1. amorphous Ta2O5 with 4.7 OH per nm², etch step *Ta + *OH + HCl(g) → *Ta-Cl + H2O(g) (HCl turning OH into H2O), 1.27 nm² cell: rev-vdW-DF2//r²SCAN+rVV10 (remark: not checked against measurements; a barrierless path may exist; a better way to the gas may need less; a higher saddle may lie on the way; one patch of a glass that a learned potential made; the saddle covers only a later part of the step; the surface is metastable, as it has a lower form) overall barrier height with desorption, max(Ej − Ei) for state j after state i 1.49 eV
2. rutile GeO2 (P42/mnm), Ru on Ge's site, charge 0, spin 1, about D2h symmetry, nucleus: O with 3 Ge at 1.87 to 1.92 Å, 3.46 Å from the atom with the most spin, mean of 4 alike: HSE06 isotropic ¹⁷O HFCC -1.34 MHz, anisotropic ¹⁷O hyperfine coupling constant b (A∥ = a + 2b) -0.33 MHz, electric quadrupole interaction constant eQV_zz/h of O-17 8.00 MHz, EFG asymmetry parameter η 0.03, net unpaired spin inside the atomic Voronoi polyhedron 0.002 electrons, atomic p spin population ρp (PAW sphere) 0.001 electrons
3. the aqueous cleavage of the Si-Ge bond of SiH(GeH3)(OH)-GeH3 (a cluster model of SiGe) by F⁻ with NH4⁺, 3 further explicit waters, etchant at 1 mol/L, its parts already together, associative path: ωB97M-V/SMD//B3LYP-D4 (remark: this method missed its lab check; the change with temperature is unreliable; ωB97M-V's barriers for Ge and SiGe are far above those from measured etch rates) maximum Gibbs energy rise from the reactants or any minimum to a later transition state at 80 °C 50.5 kJ/mol, base-10 logarithm of the per-bond Eyring rate in s⁻¹ at 80 °C and a pre-associated etchant concentration of 1 mol L⁻¹ 5.4
4. fivefold site of ScF3(100), ligand transfer F* + Al(C2H5)3 → C2H5* + AlF(C2H5)2, which hands C2H5 to a top Sc atom (originally bonded to 5 F), 1.62 nm² cell: r²SCAN+rVV10 (remark: not checked against measurements; the product has a lower form) ΔE_rxn (separated reactants → separated products) 1.15 eV, desorption energy of the gaseous reaction product 2.28 eV
5. zinc-blende aluminum phosphide (F-43m, cubic), Mn-on-Al substitution: HSE06 (remark: less sure for a partly filled d or f shell; this method missed its lab check) (0/+) defect level above the top of the valence band 0.16 eV, (0/+) defect level below the bottom of the conduction band 2.12 eV, (-/0) defect level above the top of the valence band 0.67 eV, (-/0) defect level below the bottom of the conduction band 1.61 eV
6. bare Rh(111) surface, O atom (in C10H10Co2O4; bonded to C, and to Rh of the surface) of reacted dicobalt hexacarbonyl tert-butylacetylene (split into C10H10Co2O4 (on Rh) and 2 × CO (on Rh)), coverage 1.01 per nm²: r²SCAN ΔSCF on r²SCAN+rVV10 geometries (remark: not checked against measurements; other products may be lower) initial-state part of the O 1s shift (relative to O bonded to C in gaseous CCTBA, after adding the adsorbate-free surface's work function) -0.51 eV
7. CuAu-I ordered InGaAs2 (P-4m2), C on As's site next to C on As's site, an ordered alloy, in its lowest form at each charge: r2SCAN (remark: not checked against measurements) minimum principal component of the elastic dipole tensor, charge state +2, Fermi level at the valence band maximum (positive for expansion) -7.2 eV, intermediate principal value of the force dipole tensor (elastic dipole, positive for dilation of the crystal) in the +2 charge state, EF at the valence band top -2.8 eV, largest elastic dipole eigenvalue at charge +2, Fermi energy at the valence-band maximum (positive if the lattice expands) 2.1 eV
8. Cl at the Σ11 (113)[1-10] symmetric tilt grain boundary in fcc Au, one solute atom per 0.71 nm²: r2SCAN (remark: only its sign was checked against measurements) Δ(2γ_int) per solute atom in the Rice-Wang model, solute in the as-cleaved position (negative = embrittling) -1.80 eV, work of separation with solute minus that without, per area (solute not moved to another surface site after cleavage) -0.41 J m-2